Task: estimate the r²SCAN result for Y2MnNi3 (P-3m1, No. 164).
Answer: largest local moment 3.42 μB, magnetisation μ_0M 0.00 T, magnitude of the spin polarization at the Fermi level 0.00 % and energy gain of the FM state over the most stable alternative spin configuration -124 meV per magnetic atom

Task: estimate the r2SCAN+U result for Mn2O(SO4) (I41/amd).
Answer: largest local moment 4.15 μB, magnetisation μ_0M 0.00 T and energy gain of the FM state over the most stable alternative spin configuration -64.2 meV per magnetic atom